- AlB$_2$As$_3$ (P3m1, No. 156): r2SCAN meta-GGA (remark: without LO-TO splitting) maximum zone-center phonon frequency (no LO-TO splitting) 671 cm⁻¹
- SrMoAsO6 (P312): DFT (PBEsol) D(E) averaged from about 0.2 eV below to about 0.2 eV above E$_F$ 0.294 states/eV per atom, Hill shear modulus 43.22 GPa, isotropic Young's modulus in the Voigt–Reuss–Hill (VRH) scheme 113.5 GPa, C$_{11}$ 236.1 GPa, C$_{12}$ 125.5 GPa, C$_{13}$ 48.13 GPa
- TiSnPtSe$_6$ (P3m1, No. 156), under biaxial strain of +1.2% in the (0001) plane: rVV10 (remark: without LO-TO splitting) maximum zone-center phonon frequency (no LO-TO splitting) 241 cm⁻¹
- SiAsS (P-1), +2.4% uniaxial strain along [100]: HSE06+D3 maximum first-shell bond length around arsenic 2.468 angstrom, strain averaged over the two transverse directions -0.572 %
- GdYIr$_3$Ga (R3m, No. 160), under 12 GPa pressure: HSE06 hybrid DFT theoretical bandgap 0.00 eV
- ZrWSe$_2$Te$_2$ (P3m1, No. 156): rVV10 average volume per atom 26.0 Å³ per atom
- Rh$_5$Au (P4/mmm, No. 123): DFT-LDA formation energy 0.08 eV/atom
- Mg2Y2LuIn (P-3m1), -1.5% biaxial strain in the (0001) plane: DFT (PBEsol) average volume per atom 24.7 Å³ per atom
- ordered Mg$_{0.5}$Cd$_{0.25}$Hg$_{0.25}$Se (I$\bar{4}$2m, No. 121): MS-PBEl electron band mass 0.14 m_0
- CdHg4Se2STe2 (Cm): DFT (PBEsol) bulk modulus 48 GPa
- NbWCN (I4$_1$md, No. 109): r2SCAN meta-GGA average volume per atom 10.8 Å³ per atom
- HfZrPtTe5S (Cm): r2SCAN+rVV10 average volume per atom 28.4 Å³ per atom